Task: estimate the r2SCAN+rVV10 result for Hg2InSe (C2/m).
Answer: sunlight absorbed by an opaque piece 56 %, daylight through a 10 nm film 26 %, width of hyperbolic range 0.00 eV and mean interband ε2 from 800 to 2500 nm 3.6

Q: What does DFT-r2SCAN give for Ba4Pd4Si3 (C2/c)?
A: The formation energy is -0.69 eV per atom.

Q: What does r2SCAN+rVV10 give for Na5KTe3 (Cmcm, No. 63)?
A: The formation energy is -1.09 eV per atom.

Task: estimate the DFT-r2SCAN result for TiCrIr2B2 (P-62m).
Answer: nearest neighbours (B–B) 1.73 Å, nearest neighbours (Cr–B) 2.21 Å, nearest neighbours (Ir–B) 2.25 Å and nearest neighbours (Ti–B) 2.42 Å

Task: estimate the DFT-r2SCAN result for MnLi7N4 (P42/nmc, No. 137).
Answer: electron effective mass 2.00 electron masses

Q: What does DFT-r2SCAN give for Au2Sb (Cmcm, No. 63)?
A: The permittivity at 633 nm (ε1) is -27 and the permittivity at 633 nm (ε2) is 22.

Task: estimate the DFT-r2SCAN result for high-temperature clinoenstatite (magnesium metasilicate) (C2/c, No. 15).
Answer: distance to the next valence band 0.30 eV

Task: estimate the DFT-HSE06 result for Ag2NaPS4 (I-42m, No. 121).
Answer: computed band gap 2.73 eV

Q: What does r2SCAN+rVV10 give for C16H8Cl3Cu2N4S4Se4 (P-1)?
A: The field gradient Vzz (Cu) is -4.15 ×10²¹ V/m², the field gradient's asymmetry (Cu) is 0.47, the quadrupole coupling size (Cu) is 22.1 MHz and the highest NQR line (Cu) is 11.4 MHz.

Q: What does r2SCAN+rVV10 give for C14H12MnN2O4S (P-1)?
A: The electron mass (at 10° from b) is 3.9 m_e and the electron mass (at 17° from the normal to the bc plane) is 16 m_e.

Q: What does r2SCAN+rVV10 shifted to the HSE06 gap give for PdMgRbCl6 (C2, No. 5)?
A: The refractive index at long wavelengths is 1.87, the electronic permittivity is 3.49, the refractive index at 589 nm is 1.90, the birefringence at long wavelengths is 0.104, the birefringence at 589 nm is 0.072 and the onset of direct absorption at 1 per μm is 1.89 eV.

Q: What does DFT-r2SCAN give for Ba2ScRhO6 (Fm-3m)?
A: The electrons per atom (filled shells, Ba 5p) is 5.9, the band centre from the Fermi level (filled shells, Ba 5p) is -11.00 eV, the electrons per atom (filled shells, Sc 3d) is 1.3, the band centre from the Fermi level (filled shells, Sc 3d) is -3.31 eV, the electrons per atom (filled shells, Rh 4d) is 6.7 and the band centre from the Fermi level (filled shells, Rh 4d) is -4.36 eV.

Task: estimate the DFT-r2SCAN result for Ga2Bi5O12 (C2/m, No. 12).
Answer: computed band gap 0.00 eV

Task: estimate the r2SCAN+rVV10 result for Bi3La4 (I-43d, No. 220).
Answer: computed band gap with spin-orbit coupling 0.00 eV
When Bi3La4 (I-43d) is measured, the band gap is 0 eV (anti-Th3P4 type, a metal, no gap).

Task: estimate the DFT-r2SCAN result for PaNa5S5 (C2/m, No. 12).
Answer: distance to the next valence band 0.01 eV

Q: What does r2SCAN+rVV10 give for TbErGeBr2 (P3m1)?
A: The electron density of states mass is 1.0 m_e, the effective density of conduction states at 300 K is 2.6e+19 per cm³, the distance to the next conduction band is 2.51 eV, the hole mass is 1.0 m_e, the hole density of states mass is 2.3 m_e and the effective density of valence states at 300 K is 8.9e+19 per cm³.

Task: estimate the r2SCAN + spin-orbit coupling result for CdYRbCl6 (P-31c, No. 163).
Answer: valence spin splitting 0.00 meV, valence spin splitting coefficient α 0.00 eV Å, conduction spin splitting 0.00 meV and conduction spin splitting coefficient α 0.00 eV Å

Q: What does DFT-r2SCAN give for La2YCu2Ga2 (R-3m)?
A: The interband ε2 (3 eV) is 11 and the interband ε2 (5 eV) is 8.9.

Task: estimate the DFT-r2SCAN result for MgAg3Au2 (R32).
Answer: reflectance (450 nm) 75 %, reflectance (550 nm) 84 %, reflectance (633 nm) 86 % and reflectance (650 nm) 86 %

Q: What does DFT-r2SCAN give for Sc3MnAg3S8 (R-3m, No. 166)?
A: The electrons per atom (filled shells, Ag 4d) is 9.9, the band centre from the valence band top (filled shells, Ag 4d) is -2.88 eV, the electrons per atom (filled shells, Mn 3d) is 5.2, the band centre from the valence band top (filled shells, Mn 3d) is -3.61 eV, the electrons per atom (filled shells, Sc 3d) is 1.6 and the electrons per atom (filled shells, S 3p) is 4.8.

Q: What does DFT-r2SCAN give for ZrSc2N3 (P-3m1, No. 164)?
A: The bulk modulus is 229 GPa.

Task: estimate the DFT-r2SCAN result for Sc3Y2Si4 (P21/c, No. 14).
Answer: reflectance (450 nm) 43 %, reflectance (550 nm) 47 %, reflectance (633 nm) 49 % and reflectance (650 nm) 49 %

Q: What does DFT-r2SCAN give for the 99Ru Mössbauer spectrum of Y2RuIn3 (P63/mmc)?
A: The isomer shift against Ru metal (Ru) is -0.57 mm/s, the quadrupole coupling (Ru) is 0.10 mm/s, the field gradient Vzz (Ru) is 1.29 ×10²¹ V/m² and the field gradient's asymmetry (Ru) is 0.00.

Q: What does DFT-r2SCAN give for In2Zn9Y3 (Immm, No. 71)?
A: The interband ε2 (3 eV) is 13 and the interband ε2 (5 eV) is 7.5.

Q: What does DFT-r2SCAN give for Sr4Hf3SnO12 (P-1)?
A: The field gradient Vzz (Sn) is 0.83 ×10²¹ V/m² and the field gradient's asymmetry (Sn) is 0.54.

Task: estimate the DFT-r2SCAN result for ordered Ga0.5Al1.5O3 (P-1, No. 2).
Answer: electrons per atom (filled shells, Ga 4s) 0.5, band centre from the valence band top (filled shells, Ga 4s) -5.97 eV, electrons per atom (filled shells, Ga 4p) 0.8, band centre from the valence band top (filled shells, Ga 4p) -3.82 eV, electrons per atom (filled shells, Al 3p) 0.7 and band centre from the valence band top (filled shells, Al 3p) -3.88 eV

Q: What does DFT-r2SCAN give for Zn16RhSc2 (R3m, No. 160)?
A: The states at the Fermi level is 0.42 per eV per atom.

Task: estimate the DFT-r2SCAN result for TlBrO4 (Pnma, No. 62).
Answer: field gradient Vzz (Tl) -3.05 ×10²¹ V/m², field gradient's asymmetry (Tl) 0.06, field gradient Vzz (Br) -0.49 ×10²¹ V/m², field gradient's asymmetry (Br) 0.35, quadrupole coupling size (Br) 3.65 MHz and highest NQR line (Br) 1.86 MHz

Task: estimate the DFT-r2SCAN result for AlCu3Sc4 (P4/mmm, No. 123).
Answer: reflectance (450 nm) 40 %, reflectance (550 nm) 41 %, reflectance (633 nm) 45 % and reflectance (650 nm) 45 %

Task: estimate the r2SCAN+U result for AcCeK2O4 (P2/m, No. 10).
Answer: electrons per atom (filled shells, Ac 6d) 1.1, band centre from the valence band top (filled shells, Ac 6d) -4.06 eV, electrons per atom (filled shells, Ac 5f) 0.4, band centre from the valence band top (filled shells, Ac 5f) -3.47 eV, electrons per atom (filled shells, O 2p) 4.9 and band centre from the valence band top (filled shells, O 2p) -3.62 eV

Task: estimate the DFT-r2SCAN result for GaZn2PdLa (Imm2, No. 44).
Answer: interband ε2 (3 eV) 6.9 and interband ε2 (5 eV) 7.5

Q: What does DFT-r2SCAN give for In2Ag4Sr3 (C2/m, No. 12)?
A: The absorption of a small sphere in water (400 to 700 nm) is 34 μm²/μm³ and the absorption of a small sphere in water (700 to 1350 nm) is 5.6 μm²/μm³.